Simulation summary

1. loss of one H atom from adsorbed CHC(O)CHC(O)O to the Pt(111) surface, leaving CC(O)CHC(O)O* and H*: r²SCAN+rVV10//rev-vdW-DF2 (remark: the same calculation in rev-vdW-DF2 missed its lab check) E_a from the adsorbed reactant 0.83 eV
2. IrCl3* → IrCl2* + Cl* on Ir(111) precovered with 7.8 CH3/nm², slab cell with a surface area of 1.03 nm²: r²SCAN+rVV10//rev-vdW-DF2 (remark: the same calculation in rev-vdW-DF2 missed its lab check on clean surfaces' barriers) E_a from the adsorbed reactant 0.92 eV, energy of the activated complex relative to the reactant in the gas phase -1.93 eV, ΔΔE_TS (covered − clean, each vs. gas phase) 2.73 eV
3. reaction Ru(C6H6)(tmm)* → Ru(cyclo[CCHCHCHCHCH])(tmm)* + H* on Ru(0001) precovered with 3.1 tmm per nm², 1.59 nm² cell, tmm: trimethylenemethane: r²SCAN+rVV10//rev-vdW-DF2 (remark: the same calculation in rev-vdW-DF2 missed its lab check on clean surfaces' barriers; the barrier may be too high, as the path starts above the reactants' lowest state) E_a from the adsorbed reactant 1.61 eV, energy of the activated complex relative to the reactant in the gas phase 0.97 eV
4. loss of one H atom from adsorbed CH3CH2I to the W(110) surface, leaving CH3CHI* and H*: r²SCAN+rVV10//rev-vdW-DF2 (remark: the same calculation in rev-vdW-DF2 missed its lab check; the path may rise further; only an estimate, as no saddle converged; a reactant or product has no intact minimum; further bonds break past the saddle) E_a from the adsorbed reactant 0.11 eV, energy of the activated complex relative to the reactant in the gas phase -1.45 eV
5. Si3H8_ad → SiH3SiH2_ad + SiH3_ad on Ni-precovered NiSi2(111) (Si-term., 15.6 Ni_ad/nm²), slab cell with a surface area of 1.15 nm²: r²SCAN+rVV10//rev-vdW-DF2 (remark: the same calculation in rev-vdW-DF2 missed its lab check on clean surfaces' barriers; an adsorbate has partly split; it may split as it lands; the barrier may be far too high, as the path may not begin at the reactant's lowest pose; the saddle is mainly another motion than the bond's breaking) E_a from the adsorbed reactant 0.74 eV
6. (CH3)2NNH2* → N(CH3)2* + NH2* on (CH3)3CN-precovered Mo(110) (2.9 (CH3)3CN/nm²), slab cell with a surface area of 1.75 nm²: r²SCAN+rVV10//rev-vdW-DF2 (remark: the same calculation in rev-vdW-DF2 missed its lab check on clean surfaces' barriers) E_a from the adsorbed reactant 0.40 eV
7. the reaction SiH2Cl2* → SiH2Cl* + Cl* on Si-terminated CoSi2(111) precovered with 9.0 Cl per nm², 1.12 nm² cell: RPBE//rev-vdW-DF2 (remark: the surface itself rearranges; the barrier may be too high, as the path starts above the reactants' lowest state; may include a further rebuilding of the surface; the reactant is unbound in this method, so this means little) E_a from the adsorbed reactant 5.11 eV
8. H elimination from adsorbed Rh(hfac)(CO)2, Rh(hfac)(CO)2* → Rh(CF3C(O)CC(CF3)O)(CO)2* + H*, on Rh(111) at an Al precoverage of 11.4 nm⁻², 1.57 nm² cell, hfac: hexafluoroacetylacetonate: optB88-vdW//rev-vdW-DF2 (remark: the same calculation in rev-vdW-DF2 missed its lab check on clean surfaces' barriers; the surface itself rearranges; it may split as it lands; the layer has a lower arrangement that the search missed; the layer rearranges into a higher form than its reference, and a lower one may exist; the search may have missed a lower arrangement of the layer) E_a from the adsorbed reactant 2.32 eV